Computed values

crystal; case; theory; remark; quadrupole coupling C_Q of ⁶⁷Zn [MHz]
amorphous form of InGaZnO4; "Zn atom (bonded to 5 O; to 4 O without the defect; 3.89 Å from the defect) at an O vacancy (charge +2; the missing O was bonded to 2 Ga and 1 Zn; nearest metals Zn at 1.9 Å, Ga at 2.1 Å, Ga at 2.7 Å, In at 3.6 Å and Ga at 3.8 Å)"; LAK on r2SCAN geometries; "such values missed their lab check; a learned potential made the glass; includes a lasting rearrangement of the glass; the sign means little, as η is near 1"; 13.2